Calculated properties

Calculations on ordered Sn$_{0.2}$Si$_{0.8}$ (space group Imm2, #44) with r2SCAN yield an atomic volume of 23 Å³ per atom.
With r2SCAN, we obtain for neutral antisite Al on the Ta sublattice in Al$_{4}$Ru$_{5}$Ta (space group P4/mmm, #123) (40-atom host supercell, chemical potentials taken from the elemental phases) an energy of formation of -0.5 eV.
With PBEsol+DMFT, we obtain for a (010)-oriented Bi$_{2}$FeO$_{6}$Sn surface (space group P2$_{1}$/c, #14) (film thickness 6.0 Å) a largest lasting magnetic moment of any d shell in the paramagnetic regime of 3.847 μB and a max. d-shell μ$_{inst}$ of 3.870 μB.
Calculations on a (11$\bar{2}$0)-oriented Al$_{2}$In$_{3}$P$_{4}$Sb surface (space group R3m, #160) (film thickness 6.2 Å) with r²SCAN+D4 (remark: doubtful: it includes the strain energy of another functional's geometry) yield a surface energy per unit area of 0.8 J m-2.
Calculations on Pd incorporated on the Co sublattice (13-fold site) in Co$_{3}$Ti$_{5}$ (space group P4/mmm, #123) (on 1 of 12 sublattice sites) with r2SCAN yield a substitutional energy of -0.1 eV.
Calculations on LaAlTa2O8 (space group Cm) with r2SCAN yield a cell parameter a of 15.03 Å, a b-axis lattice constant of 3.863 Å, a lattice parameter c of 5.665 Å and a lattice angle β of the conventional cell of 101.0 deg.
Calculations on a two-dimensional structure of Hf$_{3}$S$_{6}$Te$_{4}$Zr$_{2}$ (space group Cm, #8) (1-layer) with BEEF-vdW (remark: doubtful: it includes the strain energy of another functional's geometry) yield a formation energy per atom of -1.2 eV atom⁻¹.
With r2SCAN, we obtain for a (100)-oriented Ag$_{3}$Au$_{8}$ surface (space group C2/m, #12) (film thickness 4.4 Å) a surface energy per unit area of 1.1 J m-2.
Calculations on a (010)-oriented ordered Ta$_{0.5}$Nb$_{0.5}$P surface (space group Pc, #7) (film thickness 4.7 Å) with MACE-MPA-0 (machine-learned potential) yield a surface energy per unit area of 1.9 J m-2.
Calculations on Y incorporated on the Ag sublattice in L12 AgPt$_{3}$ (space group Pm$\bar{3}$m, #221) (x_Y = 25%) with r2SCAN yield a near-Fermi-level density of states (DOS, window half-width ≈ 0.4 eV) of 0.803 states/eV per atom.
Calculations on Hf incorporated on the Y sublattice (next to 2 Pt, 1 S and 3 Se) in PtSSe$_{2}$Y$_{4}$ (space group P2/m, #10) (on 1 of 16 sublattice sites) with HSE06 yield a near-Fermi-level density of states (DOS, window half-width ≈ 0.4 eV) of 0.423 states/eV per atom.
With PBEsol, we obtain for a neutral Gd-on-Ru antisite in Sr2GdRuO6 (space group P21/c) (40-atom cell) (remark: not the ground state) a cell spin magnetic moment of 42 μB and a largest on-site spin moment of 6.782 μB.